Calculated properties

With LC-ωPBE-D3(BJ)/SMD//B3LYP-D4, we obtain for aqueous-phase scission of the indium–nitrogen bond in In(OH)$_2$(H$_2$O)-NHIn(OH)$_2$(H$_2$O) (a molecular model for InN) by H$_3$PO$_4$ (extra explicit waters: 3, etchant: 1 M, path: new group binds to the metal first) (remark: this method missed its lab check; the metal has fewer neighbors than in many solids, so may react far more easily than its film; the metal may hold too few waters; ωB97M-V's barriers on metals are below measured ones; forms with a further bridge, which can be much lower, were left out) a log10 of the Eyring rate constant per bond (s⁻¹) at 25 °C and 1 M etchant of -1.3.
Calculations on aqueous-phase scission of the silicon–oxygen bond in Si(OH)$_3$-OSi(OH)$_3$ (a molecular model for SiO$_2$) by HF (4 additional explicit H₂O, etchant at 1 mol L⁻¹, associative reaction path) with PBE0-D3(BJ)/SMD//B3LYP-D4 (remark: this method missed its lab check; the change with temperature is unreliable) yield a log10 of the Eyring rate constant per bond (s⁻¹) at 80 °C and 1 M etchant of 2.9.
Calculations on In-As cleavage by aqueous acetic acid in an In(OH)$_2$(H$_2$O)-AsH$_2$ cluster representing InAs (extra explicit waters: 3, etchant: 1 M, path: new group binds to the metal first) with r²SCAN-D4/SMD//B3LYP-D4 (remark: this method missed its lab check; the change with temperature is unreliable; the metal has fewer neighbors than in many solids, so may react far more easily than its film; the metal may hold too few waters; ωB97M-V's barriers on metals are below measured ones) yield a log10 of the Eyring rate constant per bond (s⁻¹) at 80 °C and 1 M etchant of -0.9.
Calculations on the aqueous cleavage of the Si-Ge bond of Si(OH)-Ge at a corner of a ten-atom cage cut from silicon and capped with H, as on a (111) face, with Si elsewhere (a cluster model of SiGe) by F⁻ (3 additional explicit H₂O, etchant at 1 mol L⁻¹, associative reaction path) with ωB97M-V/C-PCM//B3LYP-D4 (remark: this method missed its lab check; the change with temperature is unreliable; ωB97M-V's barriers for Ge and SiGe are far above those from measured etch rates) yield a log10 of the Eyring rate constant per bond (s⁻¹) at 80 °C and 1 M etchant of 4.4.
With LC-ωPBE-D3(BJ)/SMD//B3LYP-D4, we obtain for the aqueous cleavage of the Hf-N bond of Hf(OH)3-NH2 (a cluster model of the oxidised surface of a nitride of Hf) by acid hydrolysis with H3O⁺ (3 further explicit waters, etchant at 1 mol/L, hydrolysis) (remark: this method missed its lab check; the change with temperature is unreliable; the metal has fewer neighbors than in many solids, so may react far more easily than its film; the metal may hold too few waters; ωB97M-V's barriers on metals are below measured ones) a log10 of the Eyring rate constant per bond (s⁻¹) at 80 °C and 1 M etchant of 5.5 and a log10 of the Eyring rate constant per bond (s⁻¹) at 160 °C and 1 M etchant of 6.9.
With PBE0-D3(BJ)/SMD//B3LYP-D4, we obtain for the aqueous oxidation of the Si-Ge bond of Si(GeH3)(OH)2-GeH3 (a cluster model of SiGe) by HO2⁻ (1 further explicit water, etchant at 1 mol/L, multistep oxidation) (remark: this method missed its lab check; the change with temperature is unreliable; with so few waters the barrier may be far off; ωB97M-V's barriers for Ge and SiGe are far above those from measured etch rates) a log10 of the Eyring rate constant per bond (s⁻¹) at 80 °C and 1 M etchant of 7.5.
With PBE0-D3(BJ)/SMD//B3LYP-D4, we obtain for the aqueous Si(SiH$_3$)$_3$–Br + H2O reaction (Si–Br cleavage, cluster model of Si following a halogen etch) (in water alone, 1 additional explicit solvent water, associative mechanism) (remark: this method missed its lab check; the change with temperature is unreliable; rough, as its top isn't a saddle) a log10(k$_{Eyring}$/s⁻¹) per bond at 80 °C in pure water of 1.3 and a log10(k$_{Eyring}$/s⁻¹) per bond at 160 °C in pure water of 2.1.
Calculations on the aqueous oxidation of the Si-Sb bond of SiH2(OH)-SbH2 (a cluster model of antimony-doped silicon) by H2O2 with HCl (3 additional explicit water molecules, 1 M preassociated etchant, stepwise oxidation) with r²SCAN-D4/SMD//B3LYP-D4 (remark: this method missed its lab check; the change with temperature is unreliable) yield a log10 of the Eyring rate constant per bond (s⁻¹) at 80 °C and 1 M preassociated etchant of 3.2.
With PBE0-D3(BJ)/SMD//B3LYP-D4, we obtain for the aqueous cleavage of the Si-O bond of Si(OH)2-O in the ring Si(OH)2O(SiH2O)4 (a cluster model of SiO2) by HF2⁻ with NH4⁺ (extra explicit H2O: 3, etchant: 1 mol/L, preassociated, mechanism: associative) (remark: this method missed its lab check; the change with temperature is unreliable) a log10 of the Eyring rate constant per bond (s⁻¹) at 80 °C and 1 M preassociated etchant of 4.4.
With r²SCAN-D4/SMD//B3LYP-D4, we obtain for H$_3$PO$_4$-assisted hydrolysis of the Si–N bond in the silicon nitride cluster model Si(OH)$_3$-NH$_2$ in aqueous solution (3 additional explicit H₂O, etchant at 1 mol L⁻¹, associative reaction path) (remark: this method missed its lab check; the change with temperature is unreliable; another of the molecules may react from a side branch more easily; ωB97M-V's Si-N barriers are far below those from measured etch rates) a log10 of the Eyring rate constant per bond (s⁻¹) at 80 °C and 1 M etchant of 7.5 and a log10 of the Eyring rate constant per bond (s⁻¹) at 160 °C and 1 M etchant of 8.1.
Calculations on acid hydrolysis of the Zr–N bond by aqueous H$_3$O⁺ in the Zr(OH)$_3$-NH$_2$ cluster model of an oxidized zirconium nitride surface (1 M etchant, +3 explicit H2O, hydrolytic cleavage) with PBE0-D3(BJ)/SMD//B3LYP-D4 (remark: this method missed its lab check; the change with temperature is unreliable; the metal has fewer neighbors than in many solids, so may react far more easily than its film; the metal may hold too few waters; ωB97M-V's barriers on metals are below measured ones) yield a log10 of the Eyring rate constant per bond (s⁻¹) at 80 °C and 1 M etchant of 4.5 and a log10 of the Eyring rate constant per bond (s⁻¹) at 160 °C and 1 M etchant of 6.0.
With LC-ωPBE-D3(BJ)/SMD//B3LYP-D4, we obtain for the aqueous oxidation of the Si-Ge bond of Si(OH)3-Ge(SiH3)3 (a cluster model of SiGe) by HO2⁻ (3 further explicit waters, etchant at 1 mol/L, multistep oxidation) (remark: this method missed its lab check; the change with temperature is unreliable; another path, with a much lower barrier, may be taken instead; ωB97M-V's barriers for Ge and SiGe are far above those from measured etch rates) a log10 of the Eyring rate constant per bond (s⁻¹) at 80 °C and 1 M etchant of 3.8.